compound	symmetry	theory	net magnetic moment μ [μ_B/atom]
NaBiHgF6	P3	r2SCAN	0.00
Lu6FeBi2	P-62m	r2SCAN	0.10
K3FeO3	C2/m, #12	r²SCAN+rVV10	0.00
beta-Na3SbS4	-	PBE	0.00